{"compound": "a-Ga₂O₃", "system": "O atom (neighbours Ga at 1.85 Å (which has 4 O), Ga at 1.87 Å (5 O), Ga at 1.90 Å (5 O)), quenched, defect-free, sample ID 4, 1 eV broadening applied, energy calibrant: measured ZnO peak", "method": "r2SCAN with a full core hole", "remark": "not checked against measurements; a learned potential made the glass", "peak absorption cross section at the oxygen K edge (1st peak out of 2) [Mb]": 1.23, "peak absorption cross section at the oxygen K edge (2nd peak out of 2) [Mb]": 0.81}
{"compound": "clean copper (111) surface", "system": "inhibitor layer of acetic acid (bound by AcOH → C2H3O2* + ½ H2), simulation cell cross-section 1.48 nm²", "method": "optB88-vdW//r2SCAN+rVV10", "remark": "r2SCAN+rVV10 missed its lab check on layers' densities and losses", "mean reaction energy of the molecules added between 4.7 and 5.4 per nm² [eV]": -0.74, "mean reaction energy of the molecules added between 5.4 and 6.1 per nm² [eV]": -0.86, "mean reaction energy of the molecules added between 6.1 and 6.7 per nm² [eV]": -0.53, "mean reaction energy of the molecules added between 6.7 and 7.4 per nm² [eV]": 0.62}
{"compound": "reaction cyclo[C(CH2CH3)CH2CH2CHCH]* → EtCpH* + H* on Al/Co-terminated CoAl(110)", "system": "EtCpH: 1-ethylcyclopentadiene", "method": "harmonic transition-state theory on optB88-vdW//rev-vdW-DF2", "remark": "the same calculation in rev-vdW-DF2 missed its lab check on barriers", "log₁₀ of the forward rate constant kf (s⁻¹) at 200 °C": 7.8, "log₁₀ of the forward rate constant kf (s⁻¹) at 300 °C": 8.7, "log₁₀ of the forward rate constant kf (s⁻¹) at 400 °C": 9.3, "common logarithm of the rate constant of the back reaction in s⁻¹ per site, at 300 °C and unit coverages": 2.9}
{"compound": "amorphous InGaZnO4", "system": "O atom (neighbours Ga at 1.86 Å (which has 4 O), Zn at 1.95 Å (4 O), In at 2.13 Å (6 O); 1.99 Å from the defect) at an O vacancy (charge +2; the missing O was bonded to 2 Ga and 1 Zn; nearest metals Ga at 2.1 Å, Zn at 2.2 Å, Ga at 2.6 Å, Zn at 3.0 Å and In at 3.2 Å)", "method": "r2SCAN ΔSCF", "remark": "not checked against measurements; a learned potential made the glass; without the cell's charged background, about 0.2 eV higher per unit of positive charge", "oxygen 1s core-level binding energy minus its mean value in the film without defects [eV]": 0.28}
{"compound": "Rh/Rh via interface, fcc (001) on both sides, with 6.9 N atoms/nm² at the interface", "system": "stack given from the bottom upwards, close-packed rows aligned", "method": "PBEsol + Landauer transport", "remark": "the same calculation in r2SCAN missed its lab check on sharp joins of pure metals; an idealized interface", "area-specific resistance [fΩ m²]": 0.495, "⟨R⟩, average electron reflection probability [%]": 53.8, "Landauer conductance per unit area [×10¹⁵ S/m²]": 1.087}
{"compound": "amorphous oxide with a metal composition of In:Ga:Zn = 4:1:1", "system": "In atom (bonded to 6 O; 3.84 Å from the defect) at an O vacancy holding one H (charge -1; as H on metal; the missing O was bonded to 2 In and 1 Ga; nearest metals In at 1.7 Å, In at 1.8 Å, In at 2.1 Å, In at 3.0 Å and In at 3.6 Å)", "method": "LAK on r2SCAN geometries", "remark": "such values missed their lab check, which had only other elements; a learned potential made the glass; it may ionize in a larger cell; metals trap two of the electrons, and in HSE06 such forms are almost never as stable as charge +1", "¹¹⁵In C_Q [MHz]": -176}
{"compound": "Al/Sc-terminated Al₃Sc(111) with one Al atom 4.9 Å below the surface replaced by Ru", "method": "rev-vdW-DF2", "Ru height above the topmost atoms of the clean surface [Å]": -4.93, "off-centre displacement of the ruthenium atom [Å]": 0.02, "closest ruthenium–aluminum contact distance [Å]": 2.77, "closest ruthenium–scandium contact distance [Å]": 2.88, "net charge on ruthenium (Bader partitioning) [e]": -2.12, "largest atomic displacement in the host lattice [Å]": 0.15}
{"compound": "gaseous GeH2Cl⁻", "system": "singlet, anion of: chlorogermyl radical", "method": "ωB97X-D3(BJ)", "energy of zero-point vibrations [eV]": 0.382}
{"compound": "LiNbO3", "space_group": "R3c", "system": "LiNbO3-type structure, in compression along [0001], other stresses relaxed", "method": "r2SCAN meta-GGA", "remark": "past the first instability in r2SCAN", "effective elastic modulus of the slowest sound wave at a compressive strain of 18% [GPa]": -50.5, "effective elastic modulus of the slowest sound wave at a compressive strain of 20% [GPa]": -96.9, "effective elastic modulus of the slowest sound wave at a compressive strain of 22% [GPa]": -176.5, "effective elastic modulus of the slowest sound wave at a compressive strain of 28.5% [GPa]": -329.2}
{"compound": "O₂ as a molecular interstitial in an amorphous oxide with cation composition In:Ga = 1:1", "system": "next to a void, where at charge 0 it settles as molecular O₂ in the triplet state, both O atoms lacking bonds to metal cations", "method": "HISS", "remark": "a learned potential made the glass; not checked against measurements, and a related check on crystals missed; one site in one model", "E_CBM - E(2−/0) [eV]": 0.97, "E_CBM - E(−/0) [eV]": 1.06, "E_CBM - E(2−/−) [eV]": 0.87}
{"compound": "boron nitride", "space_group": "F-43m, #216", "system": "nitrogen interstitial, charge 0, spin 1/2, about D2 symmetry, nucleus: N with 4 B at 1.53 to 1.58 Å, 2.24 Å from the atom with the most spin, mean of 4 alike", "method": "DD-PBE0 on HSE06 geometries", "isotropic ¹⁴N hfcc [MHz]": 11.1, "nitrogen-14 anisotropic hyperfine parameter (A∥ − a)/2 [MHz]": 2.22, "¹⁴N nuclear quadrupole coupling constant [MHz]": -0.62, "net unpaired spin inside the atomic Voronoi polyhedron [electrons]": 0.035}
{"compound": "a single Ru adatom on Ta(110) with Ti in a quarter of its top layer", "method": "r2SCAN+rVV10", "remark": "not checked against measurements; the slab's magnetism may be an artefact; the added element's arrangement is assumed", "adatom migration barrier for hopping in the most favourable direction [eV]": 0.792}
{"compound": "β-Si₃N₄(0001) surface with OH and NH densities of 6.0 and 6.0 nm⁻², respectively", "system": "reaction O-[C3H9Si]* + Hf(NMe2)4 → O-Hf(NMe2)3* + [C3H9Si]NMe2 (Hf(NMe2)4 = tetrakis(dimethylamido)hafnium) at a full inhibitor layer of (dimethylamino)trimethylsilane (bound by SiMe3(NMe2) + H* → SiC3H9* + C2H7N; 2.0 per nm²), cell footprint 1.50 nm², gas pressure set to 10 Pa", "method": "transition-state theory on ωB97M-V//r2SCAN+rVV10", "remark": "not checked against measurements; from a constrained structure, not a true saddle; the slab has a lower form; with estimated vibrations", "log10 of the net turnover frequency in s⁻¹ at 150 °C, neglecting competing reactions": -22.2, "log10 of the net turnover frequency in s⁻¹ at 250 °C, neglecting competing reactions": -18.5, "log10 of the net turnover frequency in s⁻¹ at 350 °C, neglecting competing reactions": -16.0}
{"compound": "(111)-oriented bixbyite In₂O₃ with a bare surface", "system": "C atom (in C5H7O2; bonded to 3 H and C; one of 2 alike) of reacted acetylacetone (enol) (split into C5H7O2 (on In) and H (on O)), areal coverage of 0.56 per square nanometer", "method": "HSE06 ΔSCF on r2SCAN+rVV10 geometries", "remark": "not checked against measurements; other products may be lower", "C 1s core-level shift (CLS) referenced to the C atom bonded to 3 H and one C, 1.49 Å from the adjacent heavy atom, in an isolated acetylacetone molecule [eV]": -0.92}
{"compound": "wurtzite gallium nitride", "space_group": "P6₃mc, #186", "system": "gallium-site vacancy next to a nitrogen-site vacancy, charge +3, spin 3/2, about Cs symmetry, nucleus: Ga with 4 N at 1.93 to 1.94 Å, 1.94 Å from the atom with the most spin, mean of 2 alike, the higher in isotropic coupling's size of 2 such", "method": "r2SCAN on HSE06 geometries", "remark": "a state with opposed spins is lower; the ground state is unsure; the isotropic part lacks core polarization; in a test radical the isotropic part was over 25% off the all-electron value", "gallium-69 contact hyperfine constant [MHz]": -37.0, "dipolar hyperfine coupling T(⁶⁹Ga) (A∥ = A_iso + 2T) [MHz]": -0.34}
{"compound": "clean tungsten (110) surface", "system": "reaction HfCp(NMe2)3 → Hf(C5H5)(NMe2)2* + NMe2* (HfCp(NMe2)3 = (cyclopentadienyl)tris(dimethylamido)hafnium) at a full inhibitor layer of trimethoxy(propyl)silane (bound by Si(nPr)(OMe)3 → SiC5H13O2* + CH2O* + ½ H2; 2.0 per nm²), simulation cell cross-section 1.48 nm²", "method": "r2SCAN+rVV10", "remark": "not checked against measurements; from a constrained structure, not a true saddle; the inhibitors move aside, over an unknown barrier", "ETS relative to the separated reactants [eV]": 3.21, "surface reaction barrier starting from the adsorbed state [eV]": 4.13, "change in transition-state energy on inhibition, inhibited minus uninhibited, most favourable site on each surface [eV]": 6.18}
{"compound": "gas-phase ion-pair formation e⁻ + ZnH(iPr) → ZnH⁻ + iPr⁺ + e⁻", "method": "ωB97M-V//ωB97X-D3(BJ)", "remark": "not checked against measurements; unsure, as CCSD(T) disagrees", "thermochemical threshold at 0 K [eV]": 9.06}
{"compound": "monoclinic (P21/c) HfO2 with Al on 12.5% of the cation sites and compensating vacancies on 3.12% of the O sites, with the dopants filling adjacent cation planes in turn, normal to the polar phase's b axis", "system": "stress-free, Hf28Al4O62 cell", "method": "DFT-LDA", "remark": "not checked against measurements", "shortest lattice parameter of the pseudocubic cell [Å]": 5.038, "intermediate pseudocubic lattice parameter [Å]": 5.082, "longest pseudocubic lattice parameter [Å]": 5.223}
{"compound": "gaseous tetramethoxozirconium (Zr(OMe)4)", "system": "Zr atom (bonded to 4 O), single molecule in vacuum", "method": "r2SCAN+rVV10", "Zr–O bond length [Å]": 1.93}
{"compound": "H at an interstitial site in amorphous In-Ga-Zn oxide (In:Ga:Zn = 1:1:2 at. ratio)", "system": "162-atom model no. 7, EF = E_CBM, chemical potential from ½H₂", "method": "HSE06 (relaxed in HSE06)", "remark": "a learned potential made the glass; the activation energy is too high, to judge by measurements; corrected for the glass's own relaxation", "combined formation (lowest) and long-range migration energy, E_f + Eb, in the +1 charge state [eV]": 0.37}
{"compound": "indium zinc oxide (amorphous, 1 In per 1 Zn)", "system": "O atom (neighbours In at 2.01 Å (which has 5 O), Zn at 2.08 Å (4 O), In at 2.12 Å (6 O), In at 2.38 Å (6 O)), quenched structure 2, no defects", "method": "r2SCAN ΔSCF", "remark": "not checked against measurements; a learned potential made the glass", "oxygen 1s core-level binding energy minus its mean value in the film without defects [eV]": -0.11}
{"compound": "solid Cu(C11H19O2)(C8H18Si2) (C11H19O2 has SMILES CC(C)CC(=O)C=C([O-])C(C)(C)C, C8H18Si2 has SMILES C[Si](C)(C)C#C[Si](C)(C)C)", "system": "molecular crystal, space group P21/c, 4 formula units per primitive cell", "method": "r2SCAN+rVV10//rev-vdW-DF2", "remark": "the same calculation in rev-vdW-DF2 missed its lab check on differences between like compounds; melting and decomposition are ignored; a very soft mode may overstate the entropy and pressure", "base-10 logarithm of the vapor pressure in Pa at 25 °C": -4.2, "base-10 logarithm of the vapor pressure in Pa at 75 °C": -0.7, "base-10 logarithm of the vapor pressure in Pa at 125 °C": 2.0, "base-10 logarithm of the vapor pressure in Pa at 175 °C": 4.1, "subl. temp. (VP = 1 mmHg) [K]": 401}
{"compound": "gas-phase dissociative electron attachment e⁻ + VMe → V⁻ + CH3", "method": "PBE0-D3(BJ)//ωB97X-D3(BJ)", "remark": "not checked against measurements", "thermochemical threshold at 0 K [eV]": 1.84}
{"compound": "the reaction BF2* → BF* + F* on Mo(111)", "method": "rev-vdW-DF2", "remark": "not checked against measurements", "reaction energy at infinite separation of the adsorbed species [eV]": -0.37}
{"compound": "gas-phase dissociative ionization e⁻ + EtCpH → EtCp⁺ + H + 2 e⁻", "system": "parent molecule: 1-ethylcyclopentadiene", "method": "CCSD(T)//ωB97X-D3(BJ)", "remark": "a ground state's spin is unsure", "thermochemical threshold at 0 K [eV]": 11.47}
{"compound": "rutile TiO₂ with 1 Ti replaced by Si in a supercell of 8 formula units", "system": "coherent (001) film in the C2 phase at +2% biaxial strain, ideal rutile axes chosen so that a ≤ b", "method": "DFT-LDA", "remark": "the same calculation in PBEsol on the r2SCAN+rVV10 structure missed its lab check", "electronic dielectric constant along a": 6.49, "relative permittivity at optical frequencies for E ∥ b": 6.49, "ε^∞_cc": 8.05}
{"compound": "gaseous MoEtCl⁺", "system": "cation of: chloro(ethyl)molybdenum", "method": "ωB97M-V//ωB97X-D3(BJ)", "spin multiplicity of the ground state": 4}
{"compound": "gaseous Ru(EtCp)(CO)2", "system": "name: dicarbonyl(ethylcyclopentadienyl)ruthenium", "method": "ωB97X-D3(BJ)", "energy of zero-point vibrations [eV]": 4.329}
{"compound": "α-cristobalite SiO₂(101) terminated by 4.9 non-geminal single silanol groups per nm²", "system": "reaction O-H* + Mo(NtBu)2(NMe2)2 → O-Mo(NtBu)2(NMe2)* + HNMe2 (first ligand exchange), periodic surface cell, 1.63 nm²", "method": "ωB97M-V//r2SCAN+rVV10", "remark": "r2SCAN+rVV10 missed its lab check on barriers; no saddle was found; the barrier from the intact adsorbed state is unknown", "Ea,overall incl. desorption (largest energy increase from any state to a later one) [eV]": 0.55}
{"compound": "SiH2I2 adsorbed on Ni/Si-terminated NiSi(111)", "method": "rev-vdW-DF2", "remark": "some starts fell apart, so it may be short-lived", "shortest I–Si bond length between adsorbate and surface [Å]": 3.08, "longest intra-adsorbate I-Si bond length [Å]": 2.50, "r(Si–H) within the adsorbate [Å]": 1.49}
{"compound": "complex formation in aqueous solution according to [Cu(C₃H₄N₂)(H₂O)₃]⁺ + C₃H₄N₂ ⇄ [Cu(C₃H₄N₂)₂]⁺ + 3 H₂O", "system": "ligand, in any protonation state: pyrazole", "method": "ωB97M-V/C-PCM//B3LYP-D4 with no outer waters", "remark": "the same calculation in ωB97M-V/SMD missed its lab check", "log stability constant (log₁₀ K) at 25 °C": 4.4}
{"compound": "CFBrI⁺ + I dissociation channel of the isolated, rearranged CFBrI₂⁺ ion", "method": "ωB97M-V//ωB97X-D3(BJ)", "remark": "not checked against measurements", "dissociation energy D_0 [eV]": 0.26}